Task: estimate the r2SCAN meta-GGA result for monoclinic BePuO4(OH) in #15.
Answer: closest O–H contact distance 0.97 angstrom, closest Be–O contact distance 1.62 angstrom and closest Pu–O contact distance 1.87 angstrom

Task: estimate the r²SCAN+rVV10 result for AgBi2Cl8 in P-1.
Answer: closest Ag–Cl contact distance 2.45 angstrom and closest Bi–Cl contact distance 2.64 angstrom

Q: What does r²SCAN+rVV10 give for cubic Fr2LiAcCl6 in #225?
A: The closest Li–Cl contact distance is 2.56 angstrom, the closest Ac–Cl contact distance is 2.85 angstrom and the closest Fr–Cl contact distance is 3.83 angstrom.

Task: estimate the r2SCAN meta-GGA result for monoclinic LiPr(SO4)2 in #14.
Answer: closest S–O contact distance 1.45 angstrom, closest Li–O contact distance 1.89 angstrom and closest Pr–O contact distance 2.41 angstrom

Q: What does r²SCAN+rVV10 give for monoclinic Co2TaS3 in #11?
A: The closest Co–S contact distance is 2.28 angstrom and the closest Ta–S contact distance is 2.37 angstrom.

Q: What does r²SCAN+rVV10 give for monoclinic CsHgIBr2 in #11?
A: The closest Hg–Br contact distance is 2.62 angstrom, the closest Hg–I contact distance is 2.67 angstrom and the closest Cs–Br contact distance is 3.79 angstrom.

Task: estimate the r2SCAN meta-GGA result for monoclinic ZrCuZn11 in #12.
Answer: closest Cu–Zn contact distance 2.49 angstrom, shortest Zn–Zn distance 2.51 angstrom and closest Zr–Zn contact distance 3.01 angstrom

Q: What does r²SCAN+U give for trigonal Sr3Ta2MoO9 in #164?
A: The closest Ta–O contact distance is 1.96 angstrom, the closest Mo–O contact distance is 2.08 angstrom and the closest Sr–O contact distance is 2.84 angstrom.

Task: estimate the r2SCAN meta-GGA result for monoclinic In5Al in #8.
Answer: closest In–Al contact distance 2.96 angstrom and shortest In–In distance 3.01 angstrom

Q: What does r2SCAN meta-GGA give for tetragonal Pd2US4 in #88?
A: The closest Pd–S contact distance is 2.33 angstrom and the closest U–S contact distance is 2.80 angstrom.

Task: estimate the r2SCAN meta-GGA result for orthorhombic Cu5ZnSi in #63.
Answer: closest Cu–Si contact distance 2.36 angstrom and closest Cu–Zn contact distance 2.36 angstrom

Q: What does r²SCAN+rVV10 give for monoclinic CeAg2Se3 in #11?
A: The closest Ag–Se contact distance is 2.64 angstrom and the closest Ce–Se contact distance is 2.80 angstrom.

Q: What does r2SCAN meta-GGA give for hexagonal Hf2MoB6 in #191?
A: The shortest B–B distance is 1.77 angstrom, the closest Mo–B contact distance is 2.47 angstrom and the closest Hf–B contact distance is 2.49 angstrom.

Task: estimate the r²SCAN+rVV10 result for orthorhombic RbTl2AuO2 in #58.
Answer: closest Au–O contact distance 2.01 angstrom, closest Tl–O contact distance 2.36 angstrom and closest Rb–O contact distance 2.83 angstrom

Q: What does r²SCAN+rVV10 give for monoclinic NaAgZn2Cl6 in #15?
A: The closest Zn–Cl contact distance is 2.22 angstrom, the closest Ag–Cl contact distance is 2.67 angstrom and the closest Na–Cl contact distance is 2.72 angstrom.

Task: estimate the r²SCAN+rVV10 result for triclinic C30H26N4S4 in #2.
Answer: closest C–H contact distance 1.08 angstrom, closest C–N contact distance 1.33 angstrom, shortest C–C distance 1.38 angstrom and closest C–S contact distance 1.76 angstrom

Task: estimate the r2SCAN meta-GGA result for tetragonal NiRh2Ir in #99.
Answer: closest Ni–Ir contact distance 2.57 angstrom, closest Ni–Rh contact distance 2.57 angstrom and closest Rh–Ir contact distance 2.68 angstrom

Task: estimate the r²SCAN+rVV10 result for C10H6Cl6CuN2 in C2/c.
Answer: closest C–H contact distance 1.08 angstrom, closest C–N contact distance 1.34 angstrom, shortest C–C distance 1.38 angstrom, closest C–Cl contact distance 1.72 angstrom, closest Cu–N contact distance 1.99 angstrom and closest Cu–Cl contact distance 2.23 angstrom

Q: What does r2SCAN meta-GGA give for monoclinic Na2Cu3O4 in #12?
A: The closest Cu–O contact distance is 1.95 angstrom and the closest Na–O contact distance is 2.30 angstrom.

Q: What does r2SCAN meta-GGA give for β-CeS2?
A: The shortest S–S distance is 2.10 angstrom and the closest Ce–S contact distance is 2.89 angstrom.

Q: What does r²SCAN+U give for orthorhombic Ni2PtNpO8 in #65?
A: The closest Pt–O contact distance is 1.92 angstrom, the closest Np–O contact distance is 1.97 angstrom and the closest Ni–O contact distance is 1.98 angstrom.

Task: estimate the r2SCAN meta-GGA result for monoclinic Ca3SiO4Cl2 in #14.
Answer: closest Si–O contact distance 1.62 angstrom, closest Ca–O contact distance 2.22 angstrom and closest Ca–Cl contact distance 2.77 angstrom

Q: What does r2SCAN meta-GGA give for monoclinic Ca2AlNbO6 in #12?
A: The closest Al–O contact distance is 1.90 angstrom, the closest Nb–O contact distance is 1.98 angstrom and the closest Ca–O contact distance is 2.34 angstrom.

Task: estimate the r2SCAN meta-GGA result for Y2ZnGa3 in P3m1.
Answer: closest Zn–Ga contact distance 2.50 angstrom, shortest Ga–Ga distance 2.52 angstrom and closest Y–Ga contact distance 3.05 angstrom

Q: What does r²SCAN+rVV10 give for monoclinic C10H9BrRu in #11?
A: The closest C–H contact distance is 1.08 angstrom, the shortest C–C distance is 1.43 angstrom, the closest C–Br contact distance is 1.89 angstrom and the closest Ru–C contact distance is 2.14 angstrom.

Q: What does r2SCAN meta-GGA give for Zr5Si3B in P63/mcm?
A: The closest Zr–B contact distance is 2.42 angstrom, the closest Zr–Si contact distance is 2.79 angstrom and the shortest Zr–Zr distance is 2.81 angstrom.

Q: What does r2SCAN meta-GGA give for tetragonal Ag4Au5Al in #123?
A: The closest Au–Al contact distance is 2.68 angstrom and the closest Ag–Au contact distance is 2.89 angstrom.

Task: estimate the r²SCAN+U result for GdFePoO6 in P-31c.
Answer: closest Fe–O contact distance 2.03 angstrom, closest Po–O contact distance 2.04 angstrom and closest Gd–O contact distance 2.35 angstrom

Q: What does r²SCAN+U give for K2FeO4 in Pnma?
A: The closest Fe–O contact distance is 1.63 angstrom and the closest K–O contact distance is 2.70 angstrom.

Task: estimate the r²SCAN+rVV10 result for KLi2AcI6 in R3.
Answer: closest Li–I contact distance 2.95 angstrom, closest Ac–I contact distance 3.27 angstrom and closest K–I contact distance 3.39 angstrom

Q: What does r2SCAN meta-GGA give for Ta5Mo4Zn in P4/mmm?
A: The closest Ta–Mo contact distance is 2.74 angstrom and the closest Ta–Zn contact distance is 2.76 angstrom.

Task: estimate the r²SCAN+U+rVV10 result for trigonal RbNiRuCl6 in #149.
Answer: closest Ru–Cl contact distance 2.37 angstrom, closest Ni–Cl contact distance 2.40 angstrom and closest Rb–Cl contact distance 3.23 angstrom